Compound	Space group	Case	Method	Remark	Result
fluorinated monoclinic HfO2(-111), with 18.3 F per nm²	-	one impact of a neutral 25 eV Ar atom, incident at 30° from the normal, on a line that passes 1.72 Å from F 1.0 Å above the top and 1.09 Å from Hf 0.5 Å below the top, slab at 0 K, depths below the host's highest atom, negative above it	r2SCAN molecular dynamics	one trajectory, not a mean	instantaneous depth of the bombarding particle 34.3 fs into the trajectory -1.22 angstrom; instantaneous depth of the bombarding particle 40.3 fs into the trajectory -1.06 angstrom; instantaneous depth of the bombarding particle 63.5 fs into the trajectory -1.23 angstrom; instantaneous depth of the bombarding particle 95.8 fs into the trajectory -2.11 angstrom; instantaneous depth of the bombarding particle 149.5 fs into the trajectory -3.85 angstrom; instantaneous depth of the bombarding particle 185.5 fs into the trajectory -5.04 angstrom
phosphosilicate glass with one P to eight Si (modelled as Si32P4O74)	-	reaction P=O + HCl → P(Cl)-OH of one molecule with one P=O bond, at one 1.45 Å bond picked as typical, with the attacked P bonded to O at 1.45, O at 1.57, O at 1.57 and O at 1.58 Å, and the double bond's O to 1 P	transition-state theory on r2SCAN+rVV10	not checked against measurements; the glass is a bond-switching model; may be several orders of magnitude too high; no tunnelling or back reaction	log10 of the reaction rate constant k in s⁻¹ at 25 °C, starting from the molecular precursor state beside the bond -10.3; common logarithm of the rate per bond in s⁻¹ at sorption equilibrium with 1 bar of gas at 25 °C -14.0
amorphous mixed oxide of indium, gallium and zinc in the atomic proportions 2:1:1	-	Zn atom (bonded to 4 O; 3.38 Å from the defect) at interstitial H (charge -1; as a hydroxyl; nearest metals Zn at 2.6 Å, In at 2.7 Å, In at 3.0 Å, In at 3.1 Å and In at 3.1 Å)	LAK on r2SCAN geometries	such values missed their lab check; a learned potential made the glass; metals trap two of the electrons, and in HSE06 such forms are almost never as stable as charge +1; includes a lasting rearrangement of the glass	C_Q (e²qQ/h) of ⁶⁷Zn -15.4 MHz
(2×2)-O/Ir(111) (¼ ML, fcc hollow) after adsorption of 15.7 F per nm²	-	removal of one surface atom as IrF3(g), periodic surface cell, 1.02 nm² in area	RPBE//r2SCAN+rVV10	not checked against measurements; a rebuilt layer, which a real surface needn't reach; an upper bound	removal energy at the easiest site found, with any ligands taken from the surface 2.61 eV
monoclinic O2Zr	-	sulfur at the oxygen position, charge -1, spin 1/2, on the O site with 3 Zr at a mean 2.09 Å, about C1 symmetry, nucleus: O with 4 Zr at 2.15 to 2.28 Å, 3.82 Å from the atom with the most spin	r2SCAN on HSE06 geometries	in a test radical the isotropic part was over 25% off the all-electron value	a_iso(¹⁷O) -2.13 MHz; ¹⁷O anisotropic HFCC A_aniso (A∥ = A_iso + 2A_aniso) -2.21 MHz
amorphous mixed oxide of indium, gallium and zinc in the atomic proportions 1:1:4	-	O atom (bonded to 1 In and 2 Zn; 3.07 Å from the defect) at an O vacancy (charge +2; the missing O was bonded to 1 In, 1 Ga and 2 Zn; nearest metals Zn at 2.6 Å, In at 2.6 Å, Ga at 2.7 Å, Zn at 2.8 Å and Ga at 3.2 Å)	DFT-r2SCAN	such values missed their lab check; a learned potential made the glass	NQCC C_Q for ¹⁷O 5.51 MHz; quadrupolar asymmetry parameter ηQ 0.81
ZrSiO4	I41/amd	vacancy of O next to interstitial H, charge -3	DFT-r2SCAN	such values missed their lab check	O 1s BE(defective) − BE(pristine), initial state only, single atom, higher-valued of 2 kinds of site at 4.3 Å from the defect centre -1.49 eV
octafluorocyclobutane adsorbed on bare wurtzite ZnO(10-10)	-	coverage 0.75 per nm², intact	r2SCAN+rVV10	-	total Bader charge summed over the adsorbate atoms, net of nuclear charge -0.05 e; adsorbate-induced shift of the vacuum level -0.10 eV
SeZn	-	selenium monovacancy adjacent to a selenium monovacancy, ground-state configuration in each charge state	DFT-HSE06	the pair may not be bound; not checked against measurements	(+4/+2) level relative to the valence band maximum 0.62 eV; pressure coefficient of the (+4/+2) transition level relative to the valence band maximum -151 meV/GPa; pressure derivative of the (+4/+2) level depth below the conduction-band minimum 223 meV/GPa
interstitial C at the metastable form of the coincidence interface of NiAl(110) with N-terminated wurtzite AlN(000-1)	-	1 solute per 0.93 nm², 8:11 surface unit cell match, twist angle 12.4°, AlN strain 3.7% and -2.7%	DFT-r2SCAN	not checked against measurements; an idealized interface, with no sites tried inside the AlN; the clean interface may be only metastable; the fracture surfaces are metastable; the conductor would break within itself first	E_seg^FS, interstitial solute from bulk NiAl to the NiAl fracture surface (negative = bound) -2.62 eV
the aqueous cleavage of the Si-Si bond of Si(NH2)3-SiH3 (a cluster model of silicon-rich nitride) by HF2⁻	-	3 further explicit waters, etchant at 1 mol/L, associative path	ωB97M-V/SMD//B3LYP-D4	this method missed its lab check; the change with temperature is unreliable; probably overstates the barrier, as another protonated group would leave first; a lower path may exist	overall free-energy barrier ΔG‡ (80 °C, largest climb from the reactants or any earlier minimum) 62.3 kJ mol⁻¹; common logarithm of the transition-state theory (TST) rate per bond per second in 1 molar etchant at 80 °C 3.7
gas-phase dissociative electron attachment e⁻ + Sb(OEt)3 → Sb(OEt)2 + OEt⁻	-	-	CCSD(T)//ωB97X-D3(BJ)	not checked against measurements	thermochemical onset at 0 K 1.74 eV